Calculated properties

| Compound | Symmetry | Case | Functional | Calculated maximum bandgap in the neighbourhood of the Fermi energy [eV] | Calculated energy separation between the highest filled and lowest empty states [eV] |
|---|---|---|---|---|---|
| tetragonal Na2PdH4 | I4/mmm, #139 | neutral O at an interstitial site, 28-atom supercell | GW (G0W0 from r2SCAN) | 4.088 | 4.088 |